First-principles data

α-cristobalite SiO2(101) surface with 4.9 single silanol groups per nm², band of the twist of CH2 bonded to two C (the lower in wavenumber of 2 such; one mode per cell) at the reacting site after the step Ru(chd)(CO)3 → Ru(chd)(CO)2* + CO (chd = 1,3-cyclohexadiene), simulation cell of 1.6 nm² by r2SCAN+rVV10 (remark: such values missed their lab check in r2SCAN+rVV10; the product may have lower forms) → harmonic frequency ω 1206 cm-1, harmonic frequency with H replaced by D 922 cm-1
ferroelectric orthorhombic hafnium oxide, titanium dopant on a hafnium site neighboring a fluorine dopant on an oxygen site (Ti_Hf–F_O), charge -1, spin 1, on the O site with 3 Hf at a mean 2.10 Å, about C1 symmetry, nucleus: O with 3 Hf at 2.10 to 2.16 Å and 1 Ti at 2.19 Å, 2.19 Å from the atom with the most spin by PBEsol on HSE06 geometries (remark: the electron may be partly the host's own) → ¹⁷O Fermi contact term 1.74 MHz, ¹⁷O anisotropic hfi parameter (A∥ − a)/2 -1.38 MHz, net spin within the atom's Voronoi cell 0.043 electrons